Computed values

r2SCAN meta-GGA run on LaPd2Ag (space group No. 166) finished: 5d orbital population per La atom (occupied states) = 1.9, occupied La 5d band centre relative to E_F = -2.51 eV, 4f orbital population per La atom (occupied states) = 0.2, occupied La 4f band centre relative to E_F = -2.40 eV, 4d orbital population per Pd atom (occupied states) = 9.4, occupied Pd 4d band centre relative to E_F = -2.79 eV
r2SCAN+U run on La3PuO7 (space group Cmcm) finished: magnitude of m_s(Pu) with SOC = 2.59 Bohr magnetons, total spin moment (SOC included) = 2.84 μB per formula unit
r2SCAN+rVV10 run on BaZn3Sb3 (space group R-3) finished: average interband ε₂ between 800 and 2500 nm = 12
r2SCAN meta-GGA run on LaAuAl4 (space group No. 63) finished: elastic stiffness constant C11 = 165 GPa, elastic stiffness constant C12 = 39.8 GPa, elastic stiffness constant C13 = 64.1 GPa, elastic stiffness constant C22 = 186 GPa, elastic stiffness constant C23 = 42.5 GPa, elastic stiffness constant C33 = 138 GPa